{"compound": "CoSi₄", "space_group": "P3₁21", "system": "V_Si⁰ center (site 2 of 3), 30-atom cell", "method": "r2SCAN", "remark": "doubtful: the average over energy may be far from the value at the Fermi level itself, and can even change the other way", "near-Fermi-level density of states (DOS, window half-width ≈ 0.4 eV) [states/eV per atom]": 0.240}
{"compound": "CdSn₄Se₅(100) surface", "space_group": "I4/m", "system": "18.6 Å film", "method": "r2SCAN", "electron affinity χ [eV]": 3.69}
{"compound": "Ta₂VO₆", "space_group": "C2/m", "method": "PBEsol+SOC", "magnetic moment [Bohr magnetons per atom]": 0.33}
{"compound": "RaGa₂SiSe₆", "space_group": "P1", "system": "Cuᵢ⁰ center, 30-atom cell", "method": "HSE06", "calculated widest band gap in the vicinity of the Fermi level [eV]": 2.234, "calculated HOMO-LUMO energy gap ΔEHL [eV]": 0.000}
{"compound": "pyrochlore In₂Si₂O₇", "system": "Ge_Si center, 1 in 8", "method": "r2SCAN", "calculated widest band gap in the vicinity of the Fermi level [eV]": 2.561, "calculated HOMO-LUMO energy gap ΔEHL [eV]": 2.561}
{"compound": "ScHf₄Rh₅(101) surface", "space_group": "P4/mmm", "system": "9.5 Å film", "method": "HSE06", "remark": "doubtful: it includes the strain energy of another functional's geometry", "surface energy σ [J/m²]": 2.11}
{"compound": "YbPdTl", "space_group": "P31m", "system": "Hf_Yb center, 1 in 9", "method": "r2SCAN", "unit-cell parameter c [Å]": 3.787, "mean dopant–neighbour distance over the 11 closest atoms [Å]": 3.080, "per-atom volume change ΔV/V0 [%]": -1.512}
{"compound": "YPdAuAg", "space_group": "I-4m2", "system": "neutral Y-on-Ag antisite, 32-atom cell, from the pure elements", "method": "r2SCAN", "formation energy E_f [eV]": 0.48}
{"compound": "NiIn₃", "space_group": "P4₂/mnm", "method": "SevenNet-0 (machine-learned potential)", "elastic constant C44 [GPa]": 9.89, "Poisson's ratio from the Hill-averaged bulk and shear moduli": 0.430, "polycrystalline longitudinal sound velocity [km/s]": 3.279, "polycrystalline transverse sound velocity [km/s]": 1.147, "ΘD (elastic) [K]": 139.1}
{"compound": "RbKAlF₅", "space_group": "Pmmm", "system": "V_K⁰ center, 32-atom cell, from the pure elements", "method": "LDA", "remark": "doubtful: it includes the strain energy of another functional's geometry", "formation energy E_f [eV]": 7.32}
{"compound": "BaSr₃Bi₂S", "space_group": "I4mm", "method": "PET-OMat-S (machine-learned potential)", "heat of formation [eV per atom]": -1.21}
{"compound": "Sr₁₈Al₁₇SnSi₃₆", "space_group": "R3m", "method": "HSE06", "near-Fermi-level density of states (DOS, window half-width ≈ 0.4 eV) [states/eV per atom]": 0.136}
{"compound": "lithium niobate-type ZnGeO₃", "system": "Na_Zn center, 1 in 8", "method": "MACE-MPA-0 (machine-learned potential)", "substitution energy [eV]": 0.48}
{"compound": "Y₂BiO₂", "space_group": "I4/mmm", "system": "In_Bi center, 11.1% In", "method": "r2SCAN", "cell parameter a [Å]": 3.859, "unit-cell parameter c [Å]": 13.59, "mean dopant–neighbour distance over the 20 closest atoms [Å]": 3.757, "per-atom volume change ΔV/V0 [%]": 0.252}
{"compound": "Pt₂Cu₃", "space_group": "P4₂/m", "method": "MEAM (force field)", "elastic constant C44 [GPa]": 65.34, "Poisson's ratio from the Hill-averaged bulk and shear moduli": 0.373, "polycrystalline longitudinal sound velocity [km/s]": 4.041, "polycrystalline transverse sound velocity [km/s]": 1.819, "ΘD (elastic) [K]": 258.3}
{"compound": "HfTiNi₂Si₂(100) surface", "space_group": "Pmn2₁", "system": "7.4 Å film", "method": "r2SCAN", "near-Fermi-level density of states (DOS, window half-width ≈ 0.2 eV) [states/eV per atom]": 0.814}